First-principles data

## rock-salt SrTe (space group #225)
r2SCAN results
density: 4.74 g/cm3
energy above the lowest-energy combination of other phases: -338 meV atom⁻¹
cohesive energy: 4.07 eV per atom
observed: density = 4.83 g/cm³ (rock-salt), cohesive energy = 165 kcal/mol, or 3.58 eV per atom

## Zr₅Sb₄ (space group #87)
r2SCAN results
density: 6.43 g/cm3
cohesive energy: 4.94 eV per atom
D(EF): 0.745 per eV per atom

## K2Mo3Se18 (space group P21)
r2SCAN results
density: 4.58 g/cm3
energy above the lowest-energy combination of other phases: 22 meV atom⁻¹
cohesive energy: 3.27 eV per atom

## ZrMo₂O₈ (space group #12)
vdW-DF-cx results
density: 4.17 g/cm3
energy above the lowest-energy combination of other phases: 29 meV atom⁻¹
observed: ZrMo2O8 (phase not stated): density = 3.9 g/cm³

## Cu2ZnSiTe4 (space group I-4)
r2SCAN+rVV10 results
density: 5.79 g/cm3
energy above the lowest-energy combination of other phases: 8 meV atom⁻¹
cohesive energy: 3.29 eV per atom
observed: Cu2ZnSiTe4 (tetragonal): density = 5.795 g/cm³ (from X-ray cell)

## Y₁₆NiSi₃₁ (space group #42), non-spin-polarized
r2SCAN results
density: 4.27 g/cm3
cohesive energy: 5.08 eV per atom
D(EF): 0.43 per eV per atom

## CuGeSiP₃ (space group #8)
r2SCAN results
density: 3.85 g/cm3
energy above the lowest-energy combination of other phases: 7 meV atom⁻¹
cohesive energy: 3.97 eV per atom

## PrZn₁₁ (space group #141)
r2SCAN results
density: 7.65 g/cm3
energy above the lowest-energy combination of other phases: -3 meV atom⁻¹
D(EF): 0.23 per eV per atom
observed: density = 7.35 g/cm³ (BaCd11 type, X-ray density, X-ray powder diffraction)